DFT results

## TiVIr2 (P4/mmm), 193Ir Mössbauer spectrum
r²SCAN results
Mössbauer quadrupole splitting of iridium: 2.56 mm/s
EFG V_zz (Ir): 16.6 ×10²¹ V/m²

## Pd3Au2Bi (P-3m1), 197Au Mössbauer spectrum
r²SCAN results
Mössbauer quadrupole splitting of gold: -0.08 mm/s
EFG V_zz (Au): -0.71 ×10²¹ V/m²
Au-site field-gradient asymmetry parameter: 0.00